DFT results

trigonal ordered InSe0.625S0.375 (P3m1, #156)
functional: PBE+D3(BJ)
formation enthalpy: -0.53 eV/atom

orthorhombic YScAl2N4 (Pmm2, #25), -4.5% [100] uniaxial strain, lateral dimensions fixed
functional: DFT-LDA
CBM effective mass: 0.31 m_0

YAl2N3 (Cmc21)
functional: SevenNet-0+D3(BJ) (machine-learned potential)
average volume per atom: 12.3 A^3/atom

sigma-Ni2P2O7 (P21/c, #14)
functional: PBE+U
maximum local spin moment: 1.820 Bohr magnetons

cubic ZrOS (F-43m, #216)
functional: r2SCAN meta-GGA
direction-averaged hole mass mh (harmonic mean): 0.550 m_0

ScC (Fm-3m), on the lattice of NbC
functional: PET-MAD-S 1.6 (machine-learned potential)
GH: 88.88 GPa
polycrystalline Young's modulus (Hill): 235.7 GPa
elastic modulus C11: 466.8 GPa
elastic modulus C12: 105.5 GPa
elastic modulus C44: 52.90 GPa
VRH Poisson's ratio: 0.326

trigonal WV3Se6Te2 (P3m1, #156)
functional: rev-vdW-DF2
average volume per atom: 21.4 A^3/atom

CoNi4Cu5 (P-6m2), -0.75% biaxial strain in the (0001) plane
functional: PET-MAD-S 1.6 (machine-learned potential)
E(ε) − E(0): 1.602 meV/atom
average in-plane stress (tensile positive): -3.214 GPa

hexagonal Nb2MoN3 (P-6m2, #187)
functional: r2SCAN meta-GGA
lattice constant a: 2.951 Å
cell parameter along the c axis: 16.64 Å
crystal density: 8.567 g/cc
nearest-neighbor distance averaged over all atoms: 2.187 Å
shortest bond length from Nb to its first coordination sphere: 2.200 Å
maximum first-shell Nb–neighbour separation r_max: 2.221 Å

rhombohedral PbCdTe2 (R-3m, #166)
functional: DFT (PBEsol)
average DOS within approximately ±0.2 eV of the Fermi level: 0.127 states/eV per atom

monoclinic NiZnZrO4 (C2, #5)
functional: PBE+U
net magnetic moment μ: 0.14 Bohr magnetons per atom

tetragonal SrPbSn2O6 (P4/mmm, #123)
functional: DFT (PBE)
CBM effective mass: 0.22 m_0

monoclinic TiCrSi4 (P2, #3)
functional: DFT (PBE)
net magnetic moment μ: 0.00 Bohr magnetons per atom

cubic Ta3SiGe4 (P-43m, #215)
functional: DFT (PBEsol)
average DOS within approximately ±0.2 eV of the Fermi level: 0.670 states/eV per atom

orthorhombic CrSnO4 (Cmmm, #65)
functional: MACE-MPA-0 (machine-learned potential)
average volume per atom: 11.3 A^3/atom

SrBiSe2F, atomically thin sheet, fixed SrBiS2F cell
functional: DFT (PBEsol)
nearest-neighbor distance averaged over all atoms: 2.616 Å
vertical height h between the lowest and highest atoms: 12.23 Å
mean distance between the Se site and its first-shell neighbors: 2.844 Å